r²SCAN ΔSCF on r²SCAN+rVV10 geometries run on α-cristobalite SiO2(101) surface with 2.4 OSi(CH3)3 and 2.4 OH groups per nm², O atom (in C5H10O2; bonded to H and C; accepting an H bond from O) of reacted tBuCOOH (turned into C6H13O2 (with CH3 from the slab, on Si)), 0.61 nm⁻² coverage (remark: its lab check passed, but had no case like this; one of several forms of this termination; other products may be lower) finished: O 1s core ionization energy (relative to the vacuum level of the surface with no adsorbate, calibrated using one experimental peak) = 537.95 eV, XPS chemical shift of O 1s from the substrate component = 0.68 eV, initial-state component of the O 1s binding energy shift with respect to the substrate line = 0.57 eV, O 1s core-level shift from the substrate line (final-state part only) = 0.11 eV
r²SCAN ΔSCF on r²SCAN+rVV10 geometries run on hydroxylated (-111) surface of monoclinic HfO2 with 2.3 terminal and 2.3 bridging OH groups per nm², surface O atom (bonded to 2 Hf, and to Hf of the adsorbate; 0.5 Å below the adsorbate-free surface's top heavy atom; one of 2 alike) beside the adsorbed product of the step O-H* + (O)2Hf(NEtMe)2* → (O)3Hf(NEtMe)* + HNEtMe (earlier: Hf(NEtMe)4 binds at O-H and loses NEtMe as HNEtMe, then the grafted group loses NEtMe as HNEtMe to another O-H), 0.76 nm⁻² coverage (remark: its lab check passed, but had no case like this; the product may have lower forms) finished: O 1s core ionization energy (relative to the vacuum level of the surface with no adsorbate, calibrated using one experimental peak) = 535.54 eV, XPS chemical shift of O 1s from the substrate component = 0.34 eV, initial-state component of the O 1s binding energy shift with respect to the substrate line = 0.21 eV, O 1s core-level shift from the substrate line (final-state part only) = 0.13 eV
PBEsol ΔSCF on r²SCAN+rVV10 geometries run on hydroxyl-terminated α-Al2O3(0001) at a bridging OH coverage of 15.3 nm⁻², O atom (in C12H27HfO3; bonded to C and Hf; accepting an H bond from O; O-C 1.42 Å, O-Hf 2.00 Å; one of 2 alike) of the adsorbed product of the step O-H* + Hf(OtBu)4 → O-Hf(OtBu)3* + tBuOH, 0.73 nm⁻² coverage (remark: its lab check passed, but had no case like this; the product may have lower forms) finished: O 1s core ionization energy (relative to the vacuum level of the surface with no adsorbate, calibrated using one experimental peak) = 534.91 eV, XPS chemical shift of O 1s from the substrate component = 0.57 eV